Calculated properties

monoclinic zirconium(IV) bromide (ZrBr$_{4}$) (space group P2/c, monoclinic); rev-vdW-DF2 (remark: doubtful); hole effective mass m$_{h}$* harmonically averaged over directions: 1.133 m_0
YLuSi2O7 (space group C2); GGA-PBEsol; hole effective mass m$_{h}$* harmonically averaged over directions: 2.574 m_0
orthorhombic WMoO$_{6}$ (space group Pmn2$_{1}$, orthorhombic); rVV10; hole effective mass m$_{h}$* harmonically averaged over directions: 1.851 m_0; isotropic shear modulus μ (Hill approximation): 48.49 GPa; polycrystalline Young's modulus (Hill): 116.4 GPa
Zn4CdS3Se2 (space group Cm); GGA-PBE; hole effective mass m$_{h}$* harmonically averaged over directions: 0.290 m_0; enthalpy of mixing ΔH$_{mix}$ from the Cm end members Cd$_{5}$S$_{3}$Se$_{2}$ and Zn$_{5}$S$_{3}$Se$_{2}$: 7.527 meV atom⁻¹
tetragonal Al$_{4}$AsPSb$_{2}$ (space group P$\bar{4}$2m, tetragonal); r2SCAN+D3(BJ); hole effective mass m$_{h}$* harmonically averaged over directions: 0.247 m_0; enthalpy of mixing ΔH$_{mix}$ from the P$\bar{4}$m2 end members Al$_{2}$AsSb and Al$_{2}$PSb: 1.027 meV atom⁻¹
rhombohedral BiSbTe$_{3}$ (space group R3m, rhombohedral), free-standing 2D crystal, layer number N = 1; r2SCAN+rVV10; hole effective mass m$_{h}$* harmonically averaged over directions: 0.385 m_0
kesterite Ag$_{2}$ZnSiSe$_{4}$; GGA-PBE (remark: doubtful); hole effective mass m$_{h}$* harmonically averaged over directions: 0.284 m_0
tetragonal HfZrTiGeO$_{8}$ (space group I$\bar{4}$, tetragonal); GGA-PBEsol; hole effective mass m$_{h}$* harmonically averaged over directions: 2.119 m_0